r2SCAN gives H4MnO2Br2 [C2/m] (remark: not the ground state) a minimum first-shell distance around O of 0.976 angstrom and a maximum first-shell bond length around oxygen of 0.976 angstrom.
LDA gives HfTi3O8 [P2/m] a minimum first-shell distance around O of 1.945 angstrom and a maximum first-shell bond length around oxygen of 2.067 angstrom.
PBEsol predicts that 2H delafossite copper indium oxide (biaxially strained by -2.4% in the (0001) plane) (remark: doubtful) has a minimum first-shell distance around O of 1.841 angstrom and a maximum first-shell bond length around oxygen of 1.841 angstrom.
PBE gives Hf2 O8 Ti1 Zr1 [No. 3] a minimum first-shell distance around O of 1.973 angstrom and a maximum first-shell bond length around oxygen of 2.176 angstrom.